Simulation summary

Crystal  Symmetry  Case  Theory  Remark  Result
CsTaOBrF$_3$  No. 1  -  r²SCAN+D3(BJ)  -  static dielectric constant κ 6.7
Cd6S3SeTe2  P3m1  -  DFT (PBEsol)  -  average volume per atom 28.2 A^3/atom
Hg5SSeTe3  R3m  +2% uniaxial strain along [0001]  SOGGA  -  softest optical mode frequency at q = 0 (negative if unstable) 15.74 cm^-1
SrCaBi$_4$O$_8$  No. 8  under biaxial strain of +2.4% in the (100) plane  HISS  -  calculated band-gap energy 4.21 eV
Ce$_3$Tl$_3$Se$_2$STe$_3$  No. 8  -  r2SCAN meta-GGA  doubtful: the cell isn't fully relaxed  average volume per atom 33.8 A^3/atom
Fe$_5$W$_3$  No. 155  -  DFT (PBEsol)  -  bulk modulus K 242 GPa
Ir$_5$Ru  No. 123  -  r2SCAN meta-GGA  -  phonon-limited basal-plane resistivity at room temperature 5.919 μΩ·cm; c-axis resistivity due to electron-phonon scattering at room temperature 7.396 μΩ·cm; λ$_e$-ph 0.456; electronic mean free path at room temperature 7.374 nm
Sr$_2$ScAgO$_4$  No. 123  -  DFT (PBEsol)  -  static dielectric constant κ 32.3